We ran MS1 on TaPd(1 0 0) [#129] (9.8 Å film) and found that its calculated energy band gap is 0.00 eV.

We ran PBEsol on Mn₂Hg₅(1 0 0) [#127] (9.7 Å film) and found that its magnetic moment per atom is 1.13 μ_B/atom.

When the (100) surface of WTiSiGe3 [C2] (10.5 Å film) is calculated with HSE06, the work function φ is 4.50 eV.

When Y₆GeTe₃Se₂ [#12] is calculated with SevenNet-0 (machine-learned potential), the formation enthalpy is -1.51 eV per atom.